| Crystal | System | Functional | Remark | Result |
|---|---|---|---|---|
| O-vacancy–2F complex near the interface of a HfSiO4 overlayer on Si(001) | a-HfSiO4 region, 0.4 Å from interface 1 (top face of Si(001) facing HfSiO4) | r2SCAN meta-GGA | one site in one model; not checked against measurements | passivation reaction energy (negative if exothermic) exchanging atoms with F2 molecules (Fermi level at mid-gap of Si) -8.95 eV; passivation reaction energy (negative if exothermic) from 2 HF, releasing H2 (Fermi level at mid-gap of Si) -3.32 eV |
| near-interfacial V_O (F added) in Si4O5N2/Si(001) | 0.6 angstroms inside the silicon from interface 2 | HSE06 hybrid DFT | one site in one model; a nearby site is lower; a lower state of another sort isn't counted; not checked against measurements | passivation reaction energy (negative if exothermic) exchanging atoms with F2 molecules (Fermi level at mid-gap of Si) -3.37 eV; passivation reaction energy (negative if exothermic) from HF, releasing 1/2 H2 (Fermi level at mid-gap of Si) -0.47 eV |
| N vacancy with 2 F atoms added near the interface between Si3N4 and the polar faces of Al0.25Ga0.75N | 1.4 Å into Al0.25Ga0.75N from its metal-face (0001) plane, which forms interface 1 with Si3N4 | HISS | one site in one model; not checked against measurements | passivation reaction energy (negative if exothermic) exchanging atoms with F2 molecules (Fermi level at mid-gap of Al0.25Ga0.75N) -7.68 eV; passivation reaction energy (negative if exothermic) from 2 HF, releasing H2 (Fermi level at mid-gap of Al0.25Ga0.75N) -1.60 eV |
| N on O's site with added F near the interface of amorphous SiO2 on amorphous InGaZnO4 (model 2) | 1.5 Å into the amorphous InGaZnO4 from interface 1 | HISS | one site in one model; includes a wider rearrangement of the stack; an unsure charge correction; its depth differs with its charge; not checked against measurements | passivation reaction energy (negative if exothermic) exchanging atoms with F2 molecules (Fermi level at mid-gap of amorphous InGaZnO4) -2.07 eV; passivation reaction energy (negative if exothermic) from HF, releasing 1/2 H2 (Fermi level at mid-gap of amorphous InGaZnO4) 0.97 eV |
| nitrogen dangling bond with two Si neighbours and one Ga neighbour plus an added F atom, near the interface of Si3N4 grown on the polar faces of GaN | a-Si3N4/GaN(0001) Ga-face, interface 1, 1.1 Å into the a-Si3N4 | r2SCAN meta-GGA | one site in one model; the site was built around H, so may be tight; a lower structure may be missing; the passivant doesn't stay bonded at the defect; the defect moves or rebonds away from this site; not checked against measurements | passivation reaction energy (negative if exothermic) exchanging atoms with F2 molecules (Fermi level at mid-gap of GaN) -1.68 eV; passivation reaction energy (negative if exothermic) from HF, releasing 1/2 H2 (Fermi level at mid-gap of GaN) 1.14 eV |
| complex of one nitrogen vacancy and 2 fluorine atoms near the interface of Al2O3 on Al0.25Ga0.75N(0001) | 1.5 Å from the Al2O3/Ga-face Al0.25Ga0.75N(0001) interface (interface 1), on the Al0.25Ga0.75N side | HISS | one site in one model; the defect moves or rebonds away from this site; includes a wider rearrangement of the stack; not checked against measurements | passivation reaction energy (negative if exothermic) exchanging atoms with F2 molecules (Fermi level at mid-gap of Al0.25Ga0.75N) -7.44 eV; passivation reaction energy (negative if exothermic) from 2 HF, releasing H2 (Fermi level at mid-gap of Al0.25Ga0.75N) -1.36 eV |
| O dangling bond (backed by one Si) with added F near the interface of SiO2 on Si(001) | 4.0 Å into the a-SiO2 from interface 1 | HISS | one site in one model; the site was built around H, so may be tight; a lower structure may be missing; the passivant doesn't stay bonded at the defect; the defect moves or rebonds away from this site; not checked against measurements | passivation reaction energy (negative if exothermic) exchanging atoms with F2 molecules (Fermi level at mid-gap of Si) -1.22 eV; passivation reaction energy (negative if exothermic) from HF, releasing 1/2 H2 (Fermi level at mid-gap of Si) 1.82 eV |
| C on O's site with added F near the interface of amorphous Al2O3 on amorphous InGaZnO4 | 1.2 Å into the amorphous InGaZnO4 from interface 1 | r2SCAN meta-GGA | one site in one model; includes a wider rearrangement of the stack; an unsure charge correction; its depth differs with its charge; not checked against measurements | passivation reaction energy (negative if exothermic) exchanging atoms with F2 molecules (Fermi level at mid-gap of amorphous InGaZnO4) -3.21 eV; passivation reaction energy (negative if exothermic) from HF, releasing 1/2 H2 (Fermi level at mid-gap of amorphous InGaZnO4) -0.39 eV |
| V_O–F complex near the m-HfO2(001)/a-SiO2 interface | distance to interface 1 = 0.2 Å, in m-HfO2 | r2SCAN meta-GGA | one site in one model; the defect moves or rebonds away from this site; includes a wider rearrangement of the stack; its depth differs with its charge; not checked against measurements | passivation reaction energy (negative if exothermic) exchanging atoms with F2 molecules (Fermi level at mid-gap of monoclinic HfO2) -3.87 eV; passivation reaction energy (negative if exothermic) from HF, releasing 1/2 H2 (Fermi level at mid-gap of monoclinic HfO2) -1.05 eV |
| an N vacancy with added F near the interface of SiO2 on GaN(1-100) | 0.5 Å into the GaN from interface 1 | HSE06 hybrid DFT | one site in one model; the defect moves or rebonds away from this site; includes a wider rearrangement of the stack; not checked against measurements | passivation reaction energy (negative if exothermic) exchanging atoms with F2 molecules (Fermi level at mid-gap of GaN) -3.17 eV; passivation reaction energy (negative if exothermic) from HF, releasing 1/2 H2 (Fermi level at mid-gap of GaN) -0.26 eV |
| an As vacancy with added F near the interface of Al2O3 on cation-terminated In0.5Ga0.5As(001) | 4.9 Å into the In0.5Ga0.5As from interface 1, the upper cation-terminated (001) face of In0.5Ga0.5As against Al2O3 | r2SCAN meta-GGA | one site in one model; includes a wider rearrangement of the stack; not checked against measurements | passivation reaction energy (negative if exothermic) exchanging atoms with F2 molecules (Fermi level at mid-gap of In0.5Ga0.5As) -4.04 eV; passivation reaction energy (negative if exothermic) from HF, releasing 1/2 H2 (Fermi level at mid-gap of In0.5Ga0.5As) -1.22 eV |
| V_O–F complex near the a-Al2O3/β-Ga2O3(-201) interface | 3.1 Å into the a-Al2O3 from interface 1 | HISS | one site in one model; a lower structure may be missing; not checked against measurements | passivation reaction energy (negative if exothermic) exchanging atoms with F2 molecules (Fermi level at mid-gap of β-Ga2O3) -3.54 eV; passivation reaction energy (negative if exothermic) from HF, releasing 1/2 H2 (Fermi level at mid-gap of β-Ga2O3) -0.50 eV |
| V_O + F near the interface of o-Hf0.5Zr0.5O2(100) on amorphous SiO2 | at a depth of 1.8 Å in orthorhombic Hf0.5Zr0.5O2, measured from interface 2 | HISS | one site in one model; not checked against measurements | passivation reaction energy (negative if exothermic) exchanging atoms with F2 molecules (Fermi level at mid-gap of orthorhombic Hf0.5Zr0.5O2) -5.11 eV; passivation reaction energy (negative if exothermic) from HF, releasing 1/2 H2 (Fermi level at mid-gap of orthorhombic Hf0.5Zr0.5O2) -2.07 eV |